Simulation summary

crystal, system, functional, remark, change on doping in the vacuum-level step (polarization's positive face minus polarization's negative face) [eV]
free-standing (111) slab of polar orthorhombic (Pca21) ZrO2 with 6 cation layers, "polar axis c, with 1 × (OH⁻ added on the positive face and H⁺ added on the negative face), doped with 1 Al for Zr and 1 interstitial H per 46 Å² cell, dopants in the outermost cation layer at the polarization's positive face", r²SCAN+rVV10, not checked against measurements; sensitive to the arrangement of H, 0.27